Relaxed structures from a DFT study of Y on Al's site next to Zr on Al's site in AlN (P63mc)

They can include metastable forms and reference structures, such as a clean host or a free molecule. Learned potentials proposed many of the starting structures, and made any amorphous part.

A periodic cell (Al148N150YZr, charge +1), relaxed in r2SCAN:
300
Lattice="15.5355 0 0 -7.7677 13.4541 0 0 0 14.9367" pbc="T T T"
Al 0.009 1.8 0.002
Al 3.103 1.799 0.002
Al 6.197 1.813 -0.001
Al 12.473 1.878 0.007
Al -1.543 4.502 0.004
Al 1.555 4.481 0.002
Al 4.657 4.483 0.001
Al 7.754 4.503 0.004
Al 10.875 4.504 0
Al -0.016 7.147 0.001
Al -3.11 7.175 0
Al 3.114 7.153 -0.001
Al 6.223 7.156 0.005
Al 9.322 7.177 0
Al -4.663 9.865 0
Al 7.784 9.858 0
Al -6.195 12.559 0.004
Al -3.14 12.559 0.001
Al 6.309 12.555 0.007
N 1.548 9.596 1.813
N -0.238 12.689 1.813
N 3.337 12.691 1.842
N 0.004 1.797 1.9
N 3.097 1.799 1.9
N 6.179 1.841 1.897
N 9.318 1.79 1.901
N 12.461 1.843 1.9
N -1.552 4.484 1.902
N 1.553 4.475 1.9
N 4.657 4.483 1.899
N 7.765 4.49 1.906
N 10.873 4.488 1.903
N -0.025 7.118 1.899
N 3.129 7.123 1.897
N -3.111 7.174 1.903
N 6.216 7.172 1.906
N 9.319 7.175 1.901
N -4.664 9.865 1.903
N -1.547 9.871 1.902
N 4.655 9.867 1.901
N 7.769 9.865 1.903
N -6.215 12.561 1.902
N -3.17 12.566 1.899
N 6.272 12.563 1.9
Al 1.554 0.899 2.493
Al 4.644 0.906 2.488
Al 13.997 0.907 2.496
Al 7.708 0.953 2.493
Al 10.922 0.981 2.512
Al 0.001 3.589 2.492
Al 3.105 3.588 2.491
Al 6.203 3.609 2.498
Al 9.318 3.6 2.499
Al 12.437 3.617 2.504
Al -1.57 6.262 2.5
Al 1.552 6.262 2.488
Al 4.673 6.259 2.498
Al 7.771 6.282 2.497
Al 10.87 6.284 2.493
Al -0.03 8.888 2.491
Al 3.125 8.891 2.493
Al -3.112 8.968 2.491
Al 6.222 8.961 2.499
Al 9.323 8.964 2.493
Y 1.522 11.643 2.484
Al -4.684 11.656 2.5
Al -1.64 11.677 2.491
Al 4.756 11.661 2.512
Al 7.797 11.654 2.504
N 1.552 0.897 4.392
N 4.659 0.898 4.391
N 7.766 0.894 4.399
N 10.876 0.897 4.405
N 13.979 0.896 4.397
N -0.002 3.588 4.392
N 3.107 3.588 4.391
N 6.213 3.592 4.396
N 9.32 3.584 4.396
N 12.427 3.591 4.401
N -1.558 6.277 4.397
N 1.553 6.278 4.391
N 4.663 6.277 4.396
N 7.768 6.28 4.394
N 10.873 6.28 4.391
N -3.105 8.971 4.391
N 0.005 8.97 4.396
N 3.102 8.971 4.398
N 6.21 8.972 4.396
N 9.32 8.968 4.391
N -4.665 11.658 4.398
N -1.552 11.665 4.396
N 4.661 11.663 4.405
N 7.769 11.659 4.401
N 1.553 11.661 4.663
Al 0.002 1.796 4.982
Al 3.105 1.796 4.981
Al 6.207 1.8 4.987
Al 9.318 1.794 4.998
Al 12.433 1.802 4.999
Al -1.552 4.486 4.987
Al 1.553 4.483 4.98
Al 4.658 4.484 4.986
Al 7.765 4.487 4.984
Al 10.873 4.489 4.985
Al -3.11 7.177 4.983
Al -0.002 7.168 4.987
Al 3.108 7.167 4.987
Al 6.214 7.174 4.984
Al 9.321 7.176 4.983
Al -4.662 9.865 4.983
Al -1.554 9.867 4.986
Al 4.658 9.864 4.998
Al 7.769 9.864 4.985
Al -6.213 12.56 4.987
Al -3.115 12.56 4.987
Al 6.222 12.559 4.999
Al 1.552 9.834 5.07
Al -0.03 12.574 5.07
Al 3.133 12.573 5.069
N 0 1.795 6.879
N 3.105 1.795 6.879
N 6.211 1.798 6.884
N 9.322 1.79 6.901
N 12.426 1.797 6.897
N -1.553 4.484 6.883
N 1.553 4.484 6.879
N 4.658 4.484 6.882
N 7.766 4.486 6.881
N 10.873 4.487 6.881
N -3.109 7.176 6.88
N -0.003 7.173 6.884
N 3.108 7.172 6.884
N 6.213 7.175 6.881
N 9.32 7.176 6.88
N -4.662 9.866 6.88
N -1.553 9.868 6.888
N 4.657 9.871 6.9
N 7.768 9.865 6.881
N -6.215 12.559 6.883
N -3.112 12.558 6.884
N 6.215 12.556 6.897
N 1.552 9.841 6.95
N -0.024 12.57 6.95
N 3.132 12.572 6.953
Al 1.554 0.899 7.469
Al 4.656 0.899 7.47
Al 7.757 0.911 7.497
Al 10.879 0.908 7.511
Al 13.987 0.901 7.472
Al 0.001 3.588 7.469
Al 3.105 3.588 7.47
Al 6.211 3.592 7.47
Al 9.32 3.595 7.47
Al 12.428 3.597 7.47
Al -1.558 6.277 7.469
Al 1.552 6.275 7.47
Al 4.662 6.275 7.47
Al 7.768 6.28 7.469
Al 10.873 6.282 7.47
Al -3.111 8.968 7.469
Al -0.013 8.957 7.495
Al 3.113 8.954 7.496
Al 6.219 8.966 7.47
Al 9.322 8.968 7.47
Al -4.665 11.659 7.469
Al -1.571 11.657 7.495
Al 1.554 11.662 7.474
Al 4.671 11.66 7.511
Al 7.774 11.657 7.47
N 1.553 0.898 9.368
N 4.656 0.899 9.367
N 7.76 0.906 9.388
N 10.875 0.898 9.42
N 13.988 0.901 9.367
N 0 3.588 9.368
N 3.105 3.588 9.368
N 6.212 3.591 9.368
N 9.32 3.597 9.365
N 12.427 3.596 9.366
N -1.558 6.279 9.365
N 1.553 6.275 9.367
N 4.662 6.277 9.368
N 7.769 6.28 9.366
N 10.873 6.281 9.368
N -3.113 8.967 9.366
N -0.01 8.963 9.387
N 3.11 8.96 9.388
N 6.221 8.965 9.365
N 9.321 8.968 9.368
N -4.663 11.658 9.365
N -1.565 11.656 9.387
N 1.557 11.663 9.404
N 4.661 11.661 9.42
N 7.773 11.657 9.366
Al 0.006 1.798 9.958
Al 3.105 1.796 9.958
Al 6.201 1.802 9.96
Al 9.307 1.813 9.953
Al 12.446 1.809 9.95
Al -1.551 4.488 9.953
Al 1.553 4.483 9.958
Al 4.658 4.484 9.956
Al 7.764 4.49 9.954
Al 10.874 4.491 9.956
Al -3.11 7.176 9.956
Al -0.003 7.164 9.957
Al 3.107 7.162 9.96
Al 6.216 7.171 9.954
Al 9.321 7.176 9.957
Al 4.67 9.846 9.953
Al -4.663 9.866 9.956
Al -1.566 9.86 9.961
Al 1.549 9.855 9.954
Al 7.772 9.864 9.956
Al -6.21 12.559 9.953
Al -3.119 12.561 9.957
Al -0.013 12.561 9.954
Al 3.103 12.556 9.996
Al 6.236 12.566 9.95
N 9.302 1.82 11.842
N 12.453 1.816 11.842
N -0.002 7.16 11.85
N 4.673 9.838 11.842
N -3.122 12.565 11.85
N 6.245 12.569 11.842
N 0.005 1.798 11.86
N 3.104 1.797 11.857
N 6.201 1.801 11.856
N -1.548 4.489 11.85
N 1.554 4.482 11.857
N 4.657 4.484 11.855
N 7.761 4.491 11.852
N 10.874 4.489 11.857
N -3.109 7.175 11.856
N 3.106 7.162 11.856
N 6.215 7.168 11.852
N 9.32 7.176 11.857
N 1.547 9.847 11.862
N -4.663 9.866 11.856
N -1.565 9.861 11.853
N 7.77 9.865 11.857
N -6.209 12.562 11.85
N -0.021 12.563 11.862
N 3.106 12.557 11.988
Al 1.557 0.898 12.445
Al 4.653 0.9 12.446
Al 7.755 0.916 12.426
Al 13.993 0.904 12.441
Al 10.876 0.986 12.375
Al 0.001 3.591 12.445
Al 3.106 3.588 12.446
Al 6.209 3.595 12.444
Al 9.312 3.613 12.445
Al 12.437 3.611 12.441
Al -1.557 6.277 12.443
Al 1.551 6.272 12.446
Al 4.663 6.272 12.444
Al 7.768 6.28 12.446
Al 10.874 6.284 12.447
Al -0.024 8.945 12.428
Al -3.116 8.965 12.449
Al 3.116 8.951 12.426
Al 6.23 8.951 12.445
Al 9.324 8.967 12.447
Al 1.487 11.623 12.425
Al 4.737 11.618 12.375
Al -4.665 11.659 12.443
Al -1.588 11.653 12.428
Al 7.791 11.657 12.441
N 1.553 0.897 14.347
N 4.656 0.899 14.348
N 7.767 0.924 14.322
N 13.974 0.894 14.35
N 10.88 1.111 14.274
N -0.001 3.589 14.347
N 3.106 3.588 14.346
N 6.212 3.598 14.343
N 9.307 3.633 14.346
N 12.442 3.635 14.339
N -1.563 6.276 14.34
N 1.552 6.275 14.349
N 4.667 6.273 14.343
N 7.771 6.281 14.345
N 10.873 6.287 14.346
N -0.046 8.923 14.316
N 6.245 8.936 14.346
N -3.118 8.964 14.349
N 3.129 8.956 14.322
N 9.327 8.965 14.346
N -1.618 11.645 14.316
N 4.847 11.559 14.274
N -4.668 11.655 14.34
N 7.815 11.65 14.339
N 1.402 11.574 14.38
Zr 3.162 12.59 14.752
Al 9.281 1.867 14.935
Al 1.517 9.735 14.898
Al 4.703 9.796 14.935
Al -1.569 9.859 14.927
Al -0.133 12.593 14.898

A periodic cell (Al148N150YZr, net moment 1 μB), relaxed in r2SCAN:
300
Lattice="15.5355 0 0 -7.7677 13.4541 0 0 0 14.9367" pbc="T T T"
Al 0 1.794 0.001
Al 3.104 1.794 0.002
Al 6.212 1.786 0.005
Al 9.32 1.788 0.001
Al 12.429 1.791 0.001
Al -1.552 4.482 -0.001
Al 1.551 4.482 0.002
Al 4.653 4.481 0.007
Al 7.761 4.48 0.028
Al 10.881 4.475 0.014
Al -3.099 7.177 0.01
Al -0.001 7.177 -0.001
Al 3.098 7.178 0.005
Al 6.207 7.173 0.028
Al -4.656 9.873 0.01
Al 1.55 9.867 0.003
Al 4.654 9.869 0.001
Al 7.762 9.877 0.014
Al -6.216 12.56 -0.001
Al -3.107 12.556 -0.001
Al -0.002 12.554 0.003
Al 3.104 12.556 0.002
Al 6.211 12.56 0.001
N 0.001 1.795 1.9
N 3.106 1.795 1.901
N 6.215 1.788 1.9
N 9.321 1.785 1.896
N 12.429 1.791 1.898
N -1.55 4.482 1.896
N 1.554 4.484 1.901
N 4.655 4.482 1.901
N 7.767 4.488 1.939
N 10.881 4.476 1.906
N -3.098 7.179 1.904
N 0.002 7.178 1.895
N 3.102 7.18 1.9
N 6.216 7.174 1.939
N 9.317 7.173 1.918
N -4.653 9.873 1.904
N -1.55 9.869 1.895
N 1.552 9.868 1.901
N 4.652 9.871 1.896
N 7.764 9.877 1.906
N -6.215 12.562 1.896
N -3.104 12.558 1.895
N 0 12.555 1.901
N 3.104 12.556 1.899
N 6.212 12.56 1.898
Al 1.554 0.9 2.49
Al 4.658 0.895 2.486
Al 7.768 0.893 2.49
Al 10.877 0.894 2.487
Al 13.983 0.898 2.488
Al 0.002 3.587 2.49
Al 3.104 3.586 2.495
Al 6.202 3.579 2.484
Al 9.331 3.574 2.48
Al 12.437 3.582 2.488
Al -1.545 6.276 2.483
Al 1.551 6.278 2.486
Al 4.646 6.273 2.484
Al 7.774 6.283 2.534
Al 10.884 6.275 2.477
Al -3.1 8.974 2.484
Al 0 8.97 2.488
Al 3.104 8.973 2.49
Al 6.207 8.986 2.48
Al 9.323 8.98 2.477
Al -4.66 11.67 2.483
Al -1.553 11.66 2.488
Al 1.553 11.66 2.491
Al 4.658 11.664 2.487
Al 7.767 11.671 2.488
N 1.555 0.902 4.389
N 4.656 0.896 4.382
N 7.77 0.894 4.39
N 10.882 0.892 4.384
N 13.986 0.9 4.385
N 0.005 3.587 4.389
N 3.108 3.589 4.395
N 6.195 3.571 4.375
N 9.34 3.564 4.367
N 12.442 3.58 4.383
N -1.536 6.271 4.375
N 1.55 6.276 4.382
N 4.636 6.271 4.375
N 10.903 6.27 4.375
N -3.097 8.975 4.376
N 0.002 8.97 4.386
N 3.105 8.973 4.39
N 6.202 8.998 4.367
N 9.327 8.999 4.375
N -4.659 11.68 4.375
N -1.552 11.662 4.386
N 1.554 11.661 4.389
N 4.659 11.669 4.384
N 7.768 11.677 4.383
N 7.78 6.286 4.512
Al 7.77 4.406 4.937
Al 6.147 7.217 4.937
Al 0.002 1.795 4.978
Al 3.108 1.795 4.98
Al 6.209 1.778 4.977
Al 9.331 1.776 4.981
Al 12.433 1.789 4.976
Al -1.546 4.484 4.976
Al 1.554 4.486 4.98
Al 4.661 4.486 4.981
Al 10.884 4.469 4.955
Al -3.075 7.181 4.955
Al 0.005 7.177 4.974
Al 3.09 7.18 4.977
Al 9.401 7.222 4.97
Al -4.64 9.892 4.955
Al -1.548 9.87 4.979
Al 1.551 9.869 4.98
Al 4.65 9.884 4.981
Al 7.759 9.883 4.955
Al -6.212 12.565 4.976
Al -3.104 12.561 4.974
Al 0 12.554 4.98
Al 3.107 12.558 4.979
Al 6.212 12.564 4.976
N 7.788 4.234 6.819
N 10.883 4.456 6.848
N -3.025 7.191 6.84
N 6.007 7.319 6.819
N -4.607 9.931 6.84
N 7.746 9.888 6.848
N 6.199 1.745 6.871
N 9.344 1.742 6.88
N 0.002 1.795 6.878
N 3.11 1.797 6.881
N 12.433 1.784 6.874
N -1.545 4.483 6.878
N 1.557 4.486 6.881
N 4.676 4.494 6.888
N 0.01 7.181 6.87
N 3.057 7.188 6.871
N 9.544 7.305 6.864
N -1.543 9.873 6.878
N 1.546 9.872 6.879
N 4.626 9.912 6.88
N 0.001 12.549 6.879
N -6.212 12.566 6.878
N -3.097 12.564 6.87
N 3.103 12.555 6.878
N 6.208 12.567 6.874
Zr 7.71 6.246 7.276
Al 11.008 6.254 7.417
Al 9.366 9.097 7.417
Al 1.554 0.904 7.471
Al 4.652 0.883 7.474
Al 7.769 0.881 7.469
Al 10.89 0.878 7.475
Al 13.987 0.9 7.47
Al 6.188 3.509 7.483
Al 9.368 3.513 7.479
Al 0.006 3.585 7.471
Al 3.107 3.588 7.474
Al 12.444 3.573 7.467
Al -1.518 6.277 7.469
Al 1.537 6.279 7.474
Al 4.579 6.296 7.483
Al -3.099 8.975 7.452
Al 0.001 8.97 7.467
Al 3.094 8.979 7.469
Al 6.172 9.048 7.479
Al -4.644 11.692 7.469
Al -1.553 11.661 7.467
Al 1.552 11.66 7.468
Al 4.651 11.684 7.475
Al 7.762 11.682 7.467
N 11.126 6.125 9.272
N 9.313 9.264 9.272
N 1.552 0.907 9.369
N 4.651 0.888 9.373
N 7.767 0.887 9.374
N 10.877 0.889 9.377
N 13.984 0.899 9.368
N 6.164 3.508 9.373
N 12.464 3.534 9.365
N 0.008 3.582 9.369
N 3.099 3.584 9.372
N 9.321 3.583 9.383
N 7.445 6.093 9.386
N -1.494 6.27 9.368
N 1.541 6.276 9.373
N 4.566 6.276 9.373
N -3.119 8.963 9.364
N -0.002 8.971 9.371
N 3.098 8.975 9.374
N 6.209 8.972 9.383
N -4.639 11.717 9.368
N -1.554 11.659 9.371
N 1.552 11.66 9.37
N 4.654 11.666 9.377
N 7.739 11.719 9.365
Y 9.302 7.165 9.813
Al 0 1.794 9.959
Al 3.105 1.793 9.96
Al 6.199 1.752 9.975
Al 9.321 1.78 9.97
Al 12.438 1.771 9.967
Al 7.694 4.393 9.993
Al 10.929 4.424 9.959
Al -1.543 4.476 9.954
Al 1.551 4.484 9.96
Al 4.65 4.479 9.961
Al -3.036 7.155 9.953
Al 0.015 7.179 9.969
Al 3.063 7.184 9.975
Al 6.097 7.159 9.993
Al -4.644 9.939 9.953
Al -1.557 9.865 9.955
Al 1.547 9.872 9.961
Al 4.648 9.874 9.97
Al 7.741 9.944 9.959
Al 0.001 12.549 9.961
Al -6.216 12.572 9.954
Al -3.097 12.569 9.969
Al 3.1 12.554 9.967
Al 6.198 12.578 9.967
N -0.003 1.793 11.86
N 3.106 1.792 11.861
N 6.209 1.781 11.874
N 9.319 1.788 11.868
N 12.427 1.787 11.866
N -1.555 4.482 11.858
N 1.551 4.485 11.861
N 4.658 4.484 11.868
N 7.757 4.461 11.889
N 10.875 4.479 11.865
N -3.109 7.17 11.859
N -0.002 7.178 11.867
N 3.093 7.179 11.874
N 6.188 7.18 11.889
N -4.667 9.868 11.859
N -1.559 9.864 11.856
N 1.548 9.867 11.861
N 4.654 9.868 11.868
N 7.763 9.87 11.865
N -6.217 12.558 11.858
N -3.107 12.555 11.867
N -0.002 12.553 11.861
N 3.102 12.555 11.864
N 6.207 12.56 11.866
N 9.311 7.17 12.053
Al 1.551 0.898 12.448
Al -0.001 3.586 12.448
Al 3.102 3.586 12.449
Al -3.114 8.966 12.445
Al -0.005 8.97 12.45
Al -1.555 11.656 12.45
Al 4.654 0.892 12.457
Al 7.766 0.89 12.455
Al 10.874 0.893 12.454
Al 13.982 0.897 12.455
Al 6.203 3.574 12.47
Al 9.32 3.583 12.463
Al 12.431 3.582 12.452
Al -1.554 6.275 12.451
Al 1.546 6.276 12.457
Al 4.643 6.276 12.47
Al 7.741 6.264 12.49
Al 10.882 6.269 12.497
Al 3.099 8.972 12.455
Al 6.209 8.972 12.463
Al 9.316 8.981 12.497
Al -4.664 11.663 12.451
Al 1.55 11.658 12.452
Al 4.656 11.662 12.454
Al 7.764 11.666 12.452
N 1.552 0.898 14.347
N 0 3.586 14.347
N 3.103 3.586 14.348
N 12.431 3.583 14.35
N -1.552 6.277 14.349
N -3.11 8.968 14.347
N -0.002 8.97 14.348
N -4.662 11.663 14.349
N -1.554 11.659 14.348
N 7.764 11.665 14.35
N 4.656 0.896 14.353
N 7.766 0.892 14.352
N 10.874 0.895 14.35
N 13.982 0.898 14.351
N 6.209 3.582 14.369
N 9.319 3.587 14.366
N 1.55 6.276 14.353
N 4.652 6.278 14.369
N 7.743 6.265 14.391
N 10.889 6.267 14.39
N 3.102 8.971 14.352
N 6.212 8.968 14.366
N 9.318 8.988 14.39
N 1.551 11.659 14.35
N 4.658 11.662 14.35
Al 9.313 7.171 14.928
Al -1.555 9.866 14.935

A periodic cell (Al148N150YZr, charge -1, net moment 2 μB), relaxed in r2SCAN:
300
Lattice="15.5355 0 0 -7.7677 13.4541 0 0 0 14.9367" pbc="T T T"
Al -0.002 1.793 0.002
Al 3.105 1.793 -0.001
Al 6.212 1.796 0
Al 9.319 1.797 0.004
Al 12.429 1.796 -0.001
Al 4.661 4.482 0
Al 7.767 4.485 0.004
Al 10.874 4.485 0.001
Al 6.215 7.173 0.004
Al 9.321 7.175 0.001
Al 1.547 9.863 0.042
Al 7.77 9.866 -0.001
Al -6.217 12.557 0.002
Al 6.216 12.559 0.006
N -0.002 1.789 1.899
N 3.102 1.791 1.895
N 6.206 1.799 1.894
N 9.317 1.796 1.902
N 12.433 1.796 1.892
N -1.557 4.468 1.882
N 1.551 4.468 1.889
N 4.66 4.476 1.894
N 7.765 4.484 1.902
N 10.872 4.484 1.898
N -0.007 7.143 1.87
N 3.115 7.143 1.86
N -3.115 7.172 1.885
N 6.213 7.172 1.902
N 9.319 7.175 1.898
N -4.677 9.873 1.882
N -1.585 9.877 1.87
N 4.687 9.877 1.87
N 7.772 9.87 1.892
N -6.219 12.558 1.899
N -3.123 12.564 1.889
N -0.025 12.581 1.86
N 3.129 12.575 1.87
N 6.216 12.558 1.904
N 1.541 9.86 2.007
Al 1.551 0.896 2.489
Al 4.656 0.9 2.486
Al 7.757 0.906 2.496
Al 10.879 0.908 2.489
Al 13.979 0.897 2.492
Al -0.004 3.583 2.487
Al 3.107 3.583 2.486
Al 6.211 3.587 2.492
Al 9.319 3.589 2.494
Al 12.426 3.585 2.487
Al -1.569 6.258 2.475
Al 1.56 6.266 2.463
Al 4.663 6.265 2.496
Al 7.767 6.277 2.494
Al 10.872 6.277 2.491
Al -0.085 8.921 2.484
Al 3.174 8.925 2.454
Al -3.133 8.967 2.475
Al 6.226 8.968 2.489
Al 9.317 8.97 2.487
Al -4.667 11.66 2.487
Al -1.561 11.673 2.463
Al 1.548 11.742 2.454
Al 4.657 11.659 2.486
Al 7.766 11.659 2.492
N -0.31 8.791 4.341
N 3.378 8.808 4.295
N 1.549 11.977 4.295
N 1.55 0.895 4.388
N 4.651 0.907 4.385
N 13.981 0.895 4.392
N 7.736 0.953 4.394
N 10.899 0.96 4.382
N -0.003 3.577 4.389
N 3.11 3.575 4.385
N 6.215 3.589 4.389
N 9.318 3.597 4.391
N 12.419 3.582 4.382
N -1.607 6.202 4.357
N 4.693 6.224 4.394
N 1.577 6.251 4.354
N 7.773 6.272 4.391
N 10.865 6.274 4.389
N -3.2 8.962 4.357
N 6.281 8.96 4.382
N 9.311 8.965 4.382
N -4.672 11.664 4.389
N -1.566 11.695 4.354
N 4.649 11.654 4.394
N 7.765 11.661 4.392
Al -0.034 7.053 4.94
Al -1.677 9.898 4.94
Y 1.564 9.873 4.888
Al -0.001 1.787 4.982
Al 3.1 1.79 4.98
Al 6.196 1.811 4.986
Al 9.317 1.804 4.976
Al 12.439 1.811 4.986
Al -1.571 4.453 4.984
Al 1.558 4.467 4.976
Al 4.666 4.461 4.986
Al 7.766 4.484 4.979
Al 10.874 4.484 4.977
Al 3.145 7.122 4.987
Al -3.108 7.176 4.962
Al 6.22 7.168 4.976
Al 9.32 7.176 4.977
Al 4.74 9.84 4.983
Al -4.697 9.868 4.984
Al 7.787 9.868 4.986
Al -6.221 12.561 4.982
Al -3.12 12.571 4.976
Al -0.027 12.618 4.987
Al 3.124 12.64 4.983
Al 6.209 12.555 4.984
N -0.02 6.877 6.812
N -1.822 9.999 6.812
N -0.001 1.784 6.881
N 3.101 1.791 6.88
N 6.206 1.803 6.888
N 9.319 1.802 6.884
N 12.434 1.799 6.885
N -1.582 4.425 6.883
N 1.577 4.431 6.876
N 4.664 4.474 6.888
N 7.765 4.484 6.882
N 10.87 4.482 6.881
N -3.109 7.175 6.877
N 3.117 7.164 6.899
N 6.22 7.17 6.884
N 9.317 7.174 6.881
N -4.727 9.872 6.883
N 4.736 9.865 6.884
N 7.774 9.87 6.885
N -6.224 12.562 6.881
N -3.142 12.605 6.876
N -0.006 12.572 6.899
N 3.143 12.624 6.884
N 6.216 12.559 6.884
Zr -0.001 8.969 7.144
N 1.823 10.022 7.132
Al 1.551 0.896 7.47
Al 4.649 0.915 7.476
Al 7.762 0.912 7.479
Al 10.885 0.929 7.482
Al 13.98 0.895 7.471
Al -0.002 3.577 7.465
Al 3.117 3.57 7.476
Al 6.217 3.59 7.477
Al 9.317 3.592 7.47
Al 12.413 3.572 7.48
Al -1.59 6.205 7.481
Al 1.573 6.215 7.472
Al 4.67 6.267 7.479
Al 7.769 6.273 7.47
Al 10.871 6.277 7.465
Al -3.189 8.976 7.481
Al 3.216 8.965 7.544
Al 6.246 8.963 7.482
Al 9.3 8.965 7.48
Al -4.671 11.665 7.465
Al -1.599 11.71 7.472
Al 4.657 11.659 7.47
Al 7.765 11.661 7.471
Al 1.603 11.758 7.544
N 1.553 0.897 9.371
N 4.658 0.903 9.377
N 7.764 0.912 9.38
N 10.881 0.915 9.383
N 13.982 0.899 9.372
N 0 3.585 9.369
N 3.111 3.583 9.377
N 6.217 3.59 9.375
N 9.321 3.593 9.371
N 12.425 3.589 9.379
N -1.56 6.27 9.378
N 1.563 6.269 9.376
N 4.671 6.268 9.38
N 7.771 6.276 9.371
N 10.874 6.278 9.367
N 3.166 8.944 9.436
N -3.119 8.969 9.378
N 0.013 8.977 9.434
N 6.232 8.966 9.383
N 9.32 8.966 9.379
N -4.663 11.662 9.369
N -1.557 11.674 9.376
N 1.561 11.725 9.436
N 4.661 11.661 9.381
N 7.769 11.66 9.372
Al 0.005 7.189 9.95
Al -1.54 9.864 9.95
Al 1.574 9.879 9.906
Al 0 1.793 9.958
Al 3.104 1.793 9.965
Al 6.211 1.799 9.964
Al 9.321 1.801 9.964
Al 12.433 1.8 9.967
Al -1.552 4.482 9.963
Al 1.553 4.48 9.96
Al 4.663 4.48 9.964
Al 7.769 4.486 9.962
Al 10.873 4.488 9.961
Al -3.107 7.176 9.959
Al 3.116 7.163 9.981
Al 6.22 7.173 9.964
Al 9.323 7.174 9.961
Al -4.663 9.869 9.963
Al 4.685 9.868 9.99
Al 7.775 9.868 9.967
Al -6.215 12.558 9.958
Al -3.112 12.56 9.96
Al -0.007 12.572 9.981
Al 3.12 12.578 9.99
Al 6.216 12.559 9.958
N 0 1.792 11.857
N 3.104 1.793 11.862
N 6.211 1.797 11.861
N 9.321 1.8 11.862
N 12.432 1.797 11.864
N -1.553 4.481 11.86
N 1.554 4.477 11.858
N 4.662 4.481 11.861
N 7.768 4.485 11.861
N 10.873 4.486 11.86
N -3.11 7.174 11.857
N 0.001 7.169 11.863
N 3.111 7.168 11.88
N 6.219 7.173 11.862
N 9.321 7.174 11.86
N -4.664 9.869 11.86
N -1.559 9.871 11.863
N 1.57 9.876 11.851
N 4.675 9.871 11.885
N 7.772 9.869 11.864
N -6.216 12.559 11.857
N -3.114 12.562 11.858
N -0.005 12.565 11.88
N 3.118 12.568 11.885
N 6.22 12.561 11.857
Al 1.552 0.896 12.448
Al 4.659 0.898 12.447
Al 7.766 0.904 12.45
Al 13.984 0.898 12.449
Al 0 3.585 12.445
Al 3.107 3.586 12.447
Al 12.428 3.59 12.447
Al -1.553 6.279 12.44
Al 1.551 6.273 12.444
Al 4.666 6.275 12.45
Al 10.875 6.279 12.448
Al -3.107 8.971 12.44
Al 0.014 8.978 12.421
Al 3.104 8.976 12.448
Al 9.323 8.968 12.447
Al -4.664 11.662 12.445
Al -1.56 11.661 12.444
Al 1.557 11.655 12.448
Al 7.769 11.662 12.449
Al 10.876 0.907 12.454
Al 6.215 3.588 12.451
Al 9.321 3.59 12.452
Al 7.77 6.278 12.452
Al 6.223 8.966 12.454
Al 4.67 11.666 12.455
N 1.551 0.896 14.347
N 4.658 0.9 14.344
N 7.767 0.908 14.342
N 10.873 0.907 14.346
N 13.982 0.897 14.347
N -0.001 3.582 14.341
N 3.108 3.585 14.344
N 6.215 3.589 14.347
N 9.32 3.59 14.35
N 12.424 3.588 14.343
N -1.56 6.274 14.337
N 1.552 6.268 14.337
N 4.67 6.273 14.342
N 7.769 6.277 14.35
N 10.871 6.277 14.344
N -3.115 8.967 14.337
N 0.005 8.973 14.348
N 6.221 8.963 14.346
N 9.319 8.966 14.343
N -4.667 11.663 14.341
N -1.564 11.665 14.337
N 4.669 11.666 14.344
N 7.767 11.661 14.347
N 3.101 8.973 14.364
N 1.553 11.654 14.364
Al -1.555 4.481 14.927
Al 1.552 4.478 14.931
Al -3.11 7.174 14.927
Al -0.002 7.168 14.916
Al 3.109 7.163 14.914
Al -4.665 9.868 14.927
Al -1.562 9.869 14.916
Al 4.67 9.871 14.922
Al -3.114 12.56 14.931
Al -0.01 12.566 14.914
Al 3.115 12.564 14.922
